Crystal; Symmetry; System; Theory; Remark; Electron effective mass m* [m_e]
B4PAsSb2; Amm2; -; vdW-DF2; -; 0.47
ZrSrTeO6; P312; -; N12; -; 0.63
Sn2ZrS4Se2; Cm; ε_[010] = +0.8%, uniaxial; r²SCAN+D3(BJ); -; 0.63
ordered SbGaS2.5Se0.5; C2; -; DFT (PBEsol); -; 0.45
sodium hydroselenide (NaHSe); P4/nmm; -; r²SCAN+D4; -; 0.40
B7NP6; I-4m2; -; DFT (r2SCAN); -; 0.34
TiLi2MgS4; I-42m; -; r²SCAN-L; -; 1.40
ZrSe2O6; P-3m1; -; SCAN+rVV10; doubtful; 1.01